First-principles data

At the harmonic transition-state theory on r²SCAN+rVV10//rev-vdW-DF2 level, the reaction SiH* → H* + Si* on Si-terminated Mo3Si(110) precovered with 14.8 Si per nm² (1.35 nm² of surface per periodic cell) (remark: the same calculation in rev-vdW-DF2 missed its lab check on clean surfaces' barriers; the surface itself rearranges; the layer has a lower arrangement that the search missed) shows a log10 of the site-normalized backward rate constant in s⁻¹ at unit coverages, 300 °C of 7.2.
At the ωB97M-V//ωB97X-D3(BJ) level, the gas-phase dissociative ionization e⁻ + SeCl(OtBu) → Se(OtBu)⁺ + Cl + 2 e⁻ (remark: not checked against measurements) shows a thermochemical threshold Eth(0 K) of 10.85 eV.
At the DFT-r2SCAN level, Si at the Σ19 (331)[1-10] symmetric tilt grain boundary in fcc Cu (one solute atom per 1.11 nm²) (remark: this method missed its lab check) shows a lowest segregation energy, referenced to a substitutional site in bulk Cu (negative values favour segregation) of -0.21 eV.
According to HSE06 on r²SCAN geometries, an O atom (bonded to 1 In and 2 Ga; to 2 In and 2 Ga without the defect; 2.40 Å from the defect) at an O vacancy (charge +2; the missing O was bonded to 3 In and 1 Ga; nearest metals In at 2.3 Å, In at 2.4 Å, Ga at 2.4 Å, In at 2.5 Å and Ga at 3.7 Å) in amorphous phase of In-Ga-Zn-O with 3:2:1 cation stoichiometry (remark: such values missed their lab check; a learned potential made the glass) has a ¹⁷O NMR quadrupolar coupling parameter C_Q of 3.89 MHz.
According to DFT-HSE06, F on O's site in monoclinic ZrO2 (P21/c) (on the 4e site with 3 Zr + 1 O neighbours at a mean 2.21 Å, with the pure elements as reservoirs) (remark: not checked against measurements) has a charge-state 0 formation energy (EF at the VB maximum) of 1.24 eV.
According to HISS, a near-interface interstitial H atom in the Si3N4-on-GaN(1-100) stack (0.8 Å into the amorphous Si3N4 from interface 2, bonded to 1 N at charge +1, bonded to 1 Ga + 1 Si at charge -1, Fermi level at the VBM of GaN, against H2 molecules) (remark: one site in one model; not checked against measurements) has a formation energy of the +1 charge state of -3.11 eV, a formation energy of the 0 charge state of 2.34 eV and a formation energy of the -1 charge state of 4.61 eV.
At the r²SCAN+rVV10 level, lutetium-doped HfO2 in the polar Pca2_1 phase, Lu on 6.25% of cation sites with compensating V_O on 1.56% of O sites ((001) film, -2% biaxial strain, Hf30Lu2O63 SQS cell, homogeneous polarization switching via Pbcm with O crossing the cation planes) (remark: not checked against measurements) shows a ferroelectric switching barrier of 148.5 meV per formula unit, an end-point energy difference of the switching path (final minus initial) at fixed dopant arrangement of 2.1 meV per formula unit and a switched charge density along c divided by two (Ps) of 66.6 μC/cm2.
According to DFT-r2SCAN, a Zn atom (bonded to 4 O; 3.95 Å from the defect) at an O vacancy holding one H (charge +1; as H on metal; the missing O was bonded to 3 In and 1 Zn; nearest metals In at 2.0 Å, In at 2.3 Å, Zn at 2.6 Å, In at 2.7 Å and In at 3.6 Å) in In-Zn-O in the amorphous phase (In:Zn at. ratio 1:3) (remark: such values missed their lab check; a learned potential made the glass) has a ⁶⁷Zn quadrupolar coupling constant C_Q of 26.3 MHz and an electric field gradient asymmetry parameter of 0.47.
According to r²SCAN with semicore states, an O atom (bonded to 5 Zn at 1.98 to 2.20 Å) in amorphous Ga-Zn oxide (Ga:Zn = 1:5) (defect-free, quenched sample 7) (remark: such values missed their lab check; a learned potential made the glass) has a ¹⁷O NMR quadrupolar coupling parameter C_Q of 2.21 MHz.
At the r²SCAN-D4//ωB97X-D3(BJ) level, an intermediate of the gas-phase ligand exchange Rh(EtCp)(CO)2 + Al(CH3)3 → Rh(CH3)(CO)2 + Al(EtCp)(CH3)2 (in the singlet state, with the new bonds and those yet to be cleaved) (remark: not checked against measurements) shows an enthalpy relative to the separated reactants at 298 K of 14.4 kJ mol⁻¹.
According to DFT-HSE06, a near-interface V_Ga at the Al2O3/In0.5Ga0.5As(001) interface, As-terminated (d = 5.4 Å from interface 1 on the In0.5Ga0.5As side, upper In0.5Ga0.5As (001) face with As termination contacting Al2O3, 4×As coordination) (remark: one site in one model; the defect moves or rebonds away from this site) has a net spin magnetic moment in charge state +2 of 1 μ_B, a R_min(As-As) across the vacancy (charge +2) of 2.50 angstrom and a max. Hirshfeld spin per atom (In, q = +2) of 0.23 μ_B.
At the binary-encounter-Bethe (BEB) theory on G0W0 levels//ωB97X-D3(BJ) level, gaseous GaMe2(SiH3) (name: dimethyl(silyl)gallium) (remark: this method missed its lab check) shows a maximum total ionisation cross section by electron impact of 14.7 Å².